First-principles data

Within transition-state theory on rev-vdW-DF2//r²SCAN+rVV10, the reaction Mo(CO)6 → MoC6O6* (in which its C bonds to the surface's O) on bare amorphous HfO2 (1.19 nm² cell, gas at 10 Pa) (remark: this method missed its lab check on sticking probabilities; one patch of a glass that a learned potential made) is found to have a common logarithm of the forward reaction rate coefficient (per second, from the adsorbed state) at 250 °C of 8.4.
The reaction Hf(NMe2)4 → Hf(NMe2)3* + NMe2* (Hf(NMe2)4 = tetrakis(dimethylamido)hafnium) at a full inhibitor layer of butylsilane (bound by SiH3(nBu) → SiC4H10* + H2; 6.3 per nm²), less one molecule per cell, on clean Ru(0001) surface (surface cell area 1.57 nm², p = 10 Pa) was studied in transition-state theory on optB88-vdW//r²SCAN+rVV10 (remark: not checked against measurements; a surface atom is drawn up, over an unknown barrier; from a constrained structure, not a true saddle; the reference layer relaxed to a lower form; with estimated vibrations), where its common logarithm of the forward reaction rate coefficient (per second, from the adsorbed state) at 250 °C equals -55.2.